compound & symmetry & case & functional & remark & result \\
\hline
TaTi3C4 & Cmmm & - & DFT-PBEsol & without LO-TO splitting & highest Γ-point phonon frequency 769 cm-1 \\
CsKAuP & P21/m & at 2 GPa & DFT (r2SCAN) & - & calculated bandgap 0.99 eV \\
RuRhAl & Cmcm & using the RuCoAl cell parameters & PBEsol+SOC & - & electronic DOS in a window of about ±0.2 eV centered on the Fermi energy 1.145 states/eV per atom \\
Ga$_2$AlAs$_3$ & P6$_3$mc & - & hybrid DFT (HSE06) & - & atomic volume 22.9 Å³/atom \\
Mo$_3$Ge$_2$Sn & P3m1 & - & DFT-PBEsol & - & electronic DOS in a window of about ±0.4 eV centered on the Fermi energy 0.832 states/eV per atom; near-E$_F$ spin polarization 0.71 %; maximum local spin moment 0.787 μB \\
HfTi$_2$N$_2$ & Immm & - & vdW-DF3-opt2 & - & formation energy -1.72 eV atom⁻¹ \\
Ruddlesden-Popper Ba2ZrO4 & I4/mmm & -4.5% biaxial strain in the (001) plane, other dimensions held & DFT-PBEsol & - & min. optical phonon freq. at Γ (imag. as negative) 102.6 cm-1; ε$_∞$ (isotropic average) 4.656; static refractive index n(0) averaged over directions 2.158; n$_e$ − n$_o$ 0.018 \\
Ba$_2$Mg$_2$P$_2$O & P6$_3$/mmc & - & DFT-PBEsol & - & conduction-band effective mass 0.34 m0 \\